Computed values

We ran r2SCAN+rVV10 on the etch step (*Si)SiF3 + F2(g) → *SiF + SiF4(g) (F2 breaking the last Si-Si back bond; once the site has reacted with 2 F2) on mono-F-terminated Si(111), one F per top-layer Si (1.15 nm² surface cell) (remark: not checked against measurements; an adsorbed atom starts beneath the surface; other bonds change too) and found that its reaction energy (from the separated reactants to the adsorbed products, before desorption) is -7.29 eV.
When the gas-phase reaction SiH2F2 → SiH2F + F is calculated with r2SCAN-D4//PBE0-D3(BJ), the bond dissociation enthalpy at 298 K is 645.6 kJ/mol.
When Al at the grain boundary of a Σ7 (321)[1̄11] symmetric tilt bicrystal of fcc Rh (1.23 solutes per nm² of boundary) is calculated with RPBE (remark: the same calculation in r2SCAN missed its lab check), the segregation energy from its most stable site in bulk Rh (negative if bound) (most stable site) is -0.14 eV.
When an In atom (bonded to 6 O at 2.12 to 2.38 Å) in amorphous In-Ga-Zn oxide (In:Ga:Zn = 4:2:3) (defect-free, quenched sample 2) is calculated with LAK on r2SCAN geometries (remark: such values missed their lab check, which had only other elements; a learned potential made the glass; the sign means little, as η is near 1), the quadrupole coupling C_Q of ¹¹⁵In is 179 MHz.
When a freestanding (001)-oriented Hf₀.₅Zr₀.₅O₂ thin film 6 cation layers thick, cut from the ferroelectric orthorhombic Pca2_1 phase (polar axis c, Hf and Zr in alternate planes, at -1.5% biaxial strain, with 1 × (OH⁻ added on the positive face and H⁺ added on the negative face) per 26 Å² cell) is calculated with one-shot HSE06 on r2SCAN+rVV10 orbitals and geometries (remark: not checked against measurements), the surface energy (mean of both faces, relative to the equally strained crystal and free H2O at 0 K) is 1.23 J/m², the energy relative to the bulk monoclinic (P21/c) phase without strain and free H2O at 0 K is 416.3 meV per cation and the energy of the equally strained crystal that it was cut from relative to the bulk monoclinic (P21/c) phase without strain is 88.9 meV per cation.
When a C atom (bonded to 2 H, C and Al; one of 3 alike) of intact adsorbed AlEt3 on α-SiO₂(0001) (quartz) with 9.7 geminal Si–OH groups per nm² (areal coverage of 0.70 per square nanometer) is calculated with PBEsol ΔSCF on r2SCAN+rVV10 geometries (remark: not checked against measurements), the core-level C 1s binding-energy shift (relative to C bonded to 2 H, C and Al in gaseous AlEt3) is -1.01 eV.
We ran transition-state theory on optB88-vdW//r2SCAN+rVV10 on the reaction HfCp(NMe2)3 → Hf(C5H5)(NMe2)2* + NMe2* (HfCp(NMe2)3 = (cyclopentadienyl)tris(dimethylamido)hafnium) at a full inhibitor layer of 3-hexyne (bound by hexyne → C6H9* + ½ H2; 2.7 per nm²) on bare Cu(111) (1.48 nm² cell, gas at 10 Pa) (remark: not checked against measurements; from a constrained structure, not a true saddle; the final products' energy is unknown; with estimated vibrations) and found that its log10 of the net rate per site in s⁻¹, ignoring competing reactions (150 °C) is -27.6, its log10 of the net rate per site in s⁻¹, ignoring competing reactions (250 °C) is -23.4 and its log10 of the net rate per site in s⁻¹, ignoring competing reactions (350 °C) is -20.5.
We ran ωB97M(2)//PBE0-D3(BJ) on the gas-phase reaction GeH3(NEtMe) → GeH2 + HNEtMe (remark: not checked against measurements) and found that its reaction enthalpy at 298 K is 151.0 kJ/mol.
We ran DFT-r2SCAN on oxygen interstitial defect in a-In-Ga-O, In/Ga = 1/2 (charge 0, as a peroxide ion, with O bonded to Ga at 1.95 Å, In at 2.18 Å, and O bonded to In at 2.14 Å, In at 2.15 Å) (remark: a learned potential made the glass) and found that its O-O bond length is 1.469 Å, its highest harmonic wavenumber of the defect's atoms, with the host held is 894 cm-1 and its mean Bader charge of that O is -0.69 e.
We ran DFT-r2SCAN on C trapped at a vacancy of Ni in Ni3Si (space group Pm-3m) (C next to 5 Ni) (remark: not checked against measurements) and found that its binding energy of interstitial C to the vacancy (positive if they attract, without zero-point energy) is 0.53 eV and its binding energy of interstitial C to the vacancy (positive if they attract, with zero-point energy) is 0.54 eV.
When substitutional N at the O site in a-InGaZnO with In:Ga:Zn = 1:1:2 (O position, pre-defect bond distances (Å): 2.04 (In), 2.07 (Zn), 2.10 (Zn), 2.17 (In)) is calculated with HSE06 (relaxed in HSE06) (remark: a learned potential made the glass; not checked against measurements, and a related check on crystals missed; one site in one model), the transition level below conduction band (+1/0) is 0.63 eV, the transition level below conduction band (0/-1) is 1.04 eV, the transition level above valence band (+1/-1) is 1.73 eV, the transition level above valence band (+1/0) is 1.93 eV and the transition level above valence band (0/-1) is 1.52 eV.
We ran optB88-vdW//rev-vdW-DF2 on dissociation of adsorbed CHC into C2* and H* on Si-terminated TaSi₂(101̄2) (remark: not checked against measurements) and found that its reaction energy (each species adsorbed separately) is 0.81 eV.